trimethylchlorosilane (TMCS) adsorbed on clean Ru(101̄0), adsorbed as the whole molecule, 1.09 per square nanometre / rev-vdW-DF2 (remark: at best metastable, as a reacted form is lower in r2SCAN+rVV10) / shortest Cl-Ru bond length between adsorbate and surface: 2.52 angstrom